At the PBEsol ΔSCF on r²SCAN geometries level, a vacancy of Cd next to a vacancy of Cd in zinc-blende CdTe [F-43m] (charge -2, atom: Te with 3 Cd at 2.77 to 2.80 Å, 2.6 Å from the defect) (remark: such values missed their lab check, which had only other elements) shows a ΔE_B(Te 3d) relative to the perfect crystal of -0.95 eV. According to PBEsol ΔSCF on r²SCAN geometries, a complex of tellurium at the arsenic position and carbon at the arsenic position in zinc-blende AlAs (charge 0, atom: Te with 4 Al at 2.67 to 2.77 Å, part of the defect) (remark: such values missed their lab check, which had only other elements; one k-point can split like atoms by about 0.3 eV) has a Te 3d core-level shift with respect to Te_As in the +1 charge state of -0.36 eV.